Calculated properties

Ir(CH<sub>2</sub>CHCH<sub>2</sub>)<sub>3</sub>* → Ir(CH<sub>2</sub>CHCH<sub>2</sub>)<sub>2</sub>(CH<sub>2</sub>CCH<sub>2</sub>)* + H* on Ir(211) precovered with 7.7 O/nm², 1.82 nm² cell by r²SCAN+rVV10//rev-vdW-DF2 (remark: the same calculation in rev-vdW-DF2 missed its lab check on clean surfaces' barriers) => activation energy from the adsorbed reactant 0.46 eV, transition-state energy relative to the gas-phase reactant -2.17 eV
splitting of surface-bound CH<sub>2</sub>CN into surface-bound CHCN and one hydrogen adatom on the nickel/silicon-terminated (010) face of NiSi (b the shortest axis, c the longest) by optB88-vdW//rev-vdW-DF2 (remark: the same calculation in rev-vdW-DF2 missed its lab check) => activation energy from the adsorbed reactant 1.23 eV
the reaction Rh(C2H4)2(Cp)* → Rh(C2H4)2* + (Cp)* on Rh(111) precovered with 5.1 H per nm², 1.57 nm² cell by rev-vdW-DF2 (remark: this method missed its lab check on clean surfaces' barriers; the path may rise further; only an estimate, as no saddle converged) => activation energy from the adsorbed reactant 0.73 eV
the reaction N(CH3)3* → CH3N(CH2)CH3* + H* on Al/Ru-terminated RuAl(110) by r²SCAN+rVV10//rev-vdW-DF2 (remark: the same calculation in rev-vdW-DF2 missed its lab check; the slab's lower magnetic state isn't used) => activation energy from the adsorbed reactant 0.58 eV, transition-state energy relative to the gas-phase reactant -0.67 eV
the reaction CH3CH2I* → C2H5* + I* on Ru(0001) precovered with 3.1 Me-amd per nm², 1.59 nm² cell, Me-amd: N,N'-dimethylacetamidinate by optB88-vdW//rev-vdW-DF2 (remark: the same calculation in rev-vdW-DF2 missed its lab check on clean surfaces' barriers) => activation energy from the adsorbed reactant 0.32 eV, E<sub>a</sub>,rev (from separately adsorbed products) 1.59 eV
Si<sub>3</sub>H<sub>8</sub>* splitting into SiH<sub>3</sub>SiH<sub>2</sub>* and SiH<sub>3</sub>* on the (112) facet of tetragonal MoSi<sub>2</sub>, Si-terminated, with 9.7 CO per nm² preadsorbed, 1.24 nm² cell by RPBE//rev-vdW-DF2 (remark: the surface itself rearranges; the layer rearranges into a lower form than its reference; the layer has a lower arrangement that the search missed; counts from the reactant's rearranged layer; may include a further rebuilding of the surface; only an estimate, as no saddle converged; the reactant is unbound in this method, so this means little) => activation energy from the adsorbed reactant 2.71 eV
cleavage of CF<sub>3</sub>C(O)CC(CF<sub>3</sub>)O* into CF<sub>2</sub>C(O)CC(CF<sub>3</sub>)O* and F* on Al/Cu-terminated η2-CuAl(001) (setting with b shortest and a longest) by r²SCAN+rVV10//rev-vdW-DF2 (remark: the same calculation in rev-vdW-DF2 missed its lab check) => activation energy from the adsorbed reactant 0.21 eV
the reaction MoCp2Cl2* → MoCpCl2* + (Cp)* on Mo(110) precovered with 11.4 H per nm², 1.75 nm² cell by rev-vdW-DF2 (remark: this method missed its lab check on clean surfaces' barriers; an adsorbed state may be short-lived; DFT didn't follow the whole path) => activation energy from the adsorbed reactant 1.31 eV
*CHCHNH<sub>2</sub> → *CHCHNH + *H on the Co/Si-terminated CoSi<sub>2</sub>(110) facet by RPBE//rev-vdW-DF2 => activation energy from the adsorbed reactant 0.86 eV
the reaction Al(N(CH3)2)2Cl* → Al(N(CH3)2)2* + Cl* on Al-terminated D023-ZrAl3(110) by optB88-vdW//rev-vdW-DF2 (remark: the same calculation in rev-vdW-DF2 missed its lab check) => activation energy from the adsorbed reactant 0.31 eV, transition-state energy relative to the gas-phase reactant -2.71 eV
reaction Hf(NH3)CpCl* → HfCpCl* + NH3* on Hf/N-terminated HfN(100) by RPBE//rev-vdW-DF2 => activation energy from the adsorbed reactant 0.27 eV
*AlClF → *AlF + *Cl on Ni<sub>2</sub>Al<sub>3</sub>(10-11) (Al-terminated) by rev-vdW-DF2 (remark: this method missed its lab check) => activation energy from the adsorbed reactant 0.25 eV
Al(C<sub>2</sub>H<sub>5</sub>)<sub>3</sub>* → Al(C<sub>2</sub>H<sub>5</sub>)<sub>2</sub>* + C<sub>2</sub>H<sub>5</sub>* on the (110) face of NiAl, Al/Ni-terminated, with 1.2 acac nm⁻² preadsorbed, 1.64 nm² cell, acac: acetylacetonate by RPBE//rev-vdW-DF2 (remark: the reactant is unbound in this method, so this means little) => activation energy from the adsorbed reactant 0.26 eV
reaction AlCl3* → AlCl2* + Cl* on Al-terminated γ-TiAl(110) precovered with 8.8 Cl per nm², 1.37 nm² cell by RPBE//rev-vdW-DF2 (remark: the surface itself rearranges; the layer rearranges into a higher form than its reference, and a lower one may exist; an adsorbed state may be short-lived; the layer has a lower arrangement that the search missed; the search may have missed a lower arrangement of the layer; may include a further rebuilding of the surface; the layer is metastable; only an estimate, as no saddle converged; the reactant is unbound in this method, so this means little) => activation energy from the adsorbed reactant 1.22 eV